Simulation summary

We ran DFT (r2SCAN) on cadmium(II) sulfide (space group F-43m) (under [111] uniaxial tensile stress) and found that its separation of the cadmium–sulfur neighbours most extended by the load at 12.5% applied tensile strain is 2.697 Å, its separation of the cadmium–sulfur neighbours most extended by the load at 15% applied tensile strain is 2.774 Å, its separation of the cadmium–sulfur neighbours most extended by the load at 16.7% applied tensile strain is 2.843 Å, its separation of the cadmium–sulfur neighbours most extended by the load at 17.5% applied tensile strain is 2.889 Å, its separation of the cadmium–sulfur neighbours most extended by the load at 18.1% applied tensile strain is 2.922 Å and its separation of the cadmium–sulfur neighbours most extended by the load at 18.8% applied tensile strain is 2.966 Å.